First-principles data

Crystal, Symmetry, Case, Theory, Remark, Result
AlCaPt2Sc, I-4m2, "neutral antisite Al on the Ca sublattice, relative to the pure elements, supercell of 25 atoms", DFT-HSE06, doubtful: it includes the strain energy of another functional's geometry, ΔE_f 1.44 eV
BaS3Te, Pnma, "(001) facet, 22.0 Å thick film", DFT-HSE06, -, surface formation energy 0.24 J/m²
SnBiSe, P3m1, "neutral Bi vacancy (next to 3 Bi and 3 Se), 24-atom cell", r2SCAN+rVV10, -, mean outward displacement of first-shell atoms from the defect site -0.192 angstrom; largest displacement of a host atom 1.107 angstrom
Nb7Pt, R-3m, "Au on the Pt site, 1/4 substitution", PET-OMat-S (machine-learned potential), -, substitution energy 1.19 eV
Sc2Hf2BiAs, Imma, -, DFT-PBEsol, -, E_form -0.64 eV atom⁻¹
FeGeSc, I4/mmm, "(100) facet, 7.8 Å thick film", vdW-DF, -, WF 3.63 eV
Sb3Zr5, P6_3/mcm, "neutral native Zr interstitial, calculated in a cell of 32 atoms", DFT (LDA), -, N(E) within ~0.4 eV of E_F 0.753 states/eV per atom
Co2Fe, P4/mmm, "neutral antisite Co on the Fe sublattice, 24-atom supercell, Fe-rich conditions", PET-OMat-S (machine-learned potential), -, ΔE_f 0.34 eV
Rb3LaCl6, C2/m, "(010) surface, 12.0 Å film", DFT-HSE06, -, electron affinity χ 2.06 eV
AlCuV, -, "thin (001)-oriented layer, ≈8 Å thick, Cu → Ag substitution at the outermost Cu sites", HISS, -, calculated band gap 0.00 eV
Cu2GaNiSc4, R-3m, -, DFT (LDA), doubtful: it includes the strain energy of another functional's geometry, E_form -0.44 eV atom⁻¹
WMoS3Se, Cm, "sheet, 1 layer", rVV10, doubtful, electron affinity χ 4.45 eV
AuGa4La2Rh3, P-4m2, "neutral Rh-site vacancy (4-fold site), calculated in a cell of 30 atoms", r2SCAN+SOC, -, N(E) within ~0.4 eV of E_F 0.650 states/eV per atom
IrNi, R-3m, "Au on the Ni site, 1/16 substitution", DFT-r2SCAN, -, "cell parameter a 2.660 angstrom; lattice constant c 12.49 angstrom; ⟨d_NN⟩ (dopant site, 12-fold coordination) 2.687 angstrom; lattice volume change on a per-atom basis 1.610 %"
Cu2HgSiSSe3, Cm, -, DFT-HSE06, -, calculated band gap 1.14 eV
Cu2NbNi4Ta, Pmm2, -, vdW-DF3-opt2, -, N(E) within ~0.4 eV of E_F 0.613 states/eV per atom
BaIn2Ir, Cmcm, "(001) facet, 12.1 Å thick film", DFT-HSE06, -, WF 3.41 eV
Ge2N8Si3Sn, Cc, -, DFT-HSE06, -, mixing energy relative to Ge3Si3N8 and Sn3Si3N8 in the Cc structure 2.944 meV atom⁻¹
Ag2Al2SSe3, C2, -, mBJ, -, average electron effective mass 0.24 m0
Ba6IrPt, R-3, "(11-20) surface, 7.6 Å film", TASK, -, N(E) within ~0.2 eV of E_F 0.854 states/eV per atom
AlGaIn6N8, Cm, "neutral In-site vacancy (site 4 of 6), relative to the pure elements, supercell of 32 atoms", DFT-r2SCAN, -, ΔE_f 6.23 eV
Lu2ZnO4, C2/m, "Er substituting for Lu (site 2 of 2), 1 in 8", DFT-HSE06, -, calculated highest occupied to lowest unoccupied eigenvalue gap 4.451 eV; net spin magnetization integrated over the cell 3 μB; largest local spin magnetic moment μ_spin 2.962 μB
Ta4W, -, "thin (100)-oriented layer, film thickness ~7 Å, {210}-oriented with respect to the parent cubic axes, Nb in place of the outermost Ta", DFT-HSE06, -, WF 3.97 eV
B19 WIr, Pmma, -, vdW-DF3-opt1, doubtful: it includes the strain energy of another functional's geometry, E_form -0.32 eV atom⁻¹
Pt2Ru, I4/mmm, "(001) facet, 17.5 Å thick film", DFT-HSE06, -, WF 5.45 eV
AgGaO4Pt, Imma, "Cd on the Ag site, 1/4 substitution", DFT-PBEsol, doubtful, net spin magnetization integrated over the cell 0.162 μB; largest local spin magnetic moment μ_spin 0.039 μB
IrRh3, I4/mmm, -, MS-B86bl, doubtful: it includes the strain energy of another functional's geometry, E_form -0.01 eV atom⁻¹
MgO2Sn, Ama2, "N on the O site (next to 1 Mg and 3 Sn), 1/16 substitution", DFT-HSE06, -, calculated maximum gap around the Fermi energy 1.751 eV; calculated highest occupied to lowest unoccupied eigenvalue gap 0.800 eV; net spin magnetization integrated over the cell 1 μB; largest local spin magnetic moment μ_spin 0.278 μB
CoGeMn2, F-43m, "Rh on the Ge site, 1/8 substitution", DFT-r2SCAN, -, "cell parameter a 5.909 angstrom; ⟨d_NN⟩ (dopant site, 8-fold coordination) 2.599 angstrom; lattice volume change on a per-atom basis -1.921 %"
CoIr4Ru4, I4/mmm, "(100) facet, 8.0 Å thick film", DFT-HSE06, -, magnetization M 0.45 μ_B/atom
In5S2SeTe2, C2/m, "neutral native S interstitial, calculated in a cell of 30 atoms", optB88-vdW, -, N(E) within ~0.4 eV of E_F 0.346 states/eV per atom
Nb5W2, I4/mmm, "neutral Nb-site vacancy (site 2 of 3), calculated in a cell of 35 atoms", r2SCAN+SOC, -, N(E) within ~0.4 eV of E_F 0.998 states/eV per atom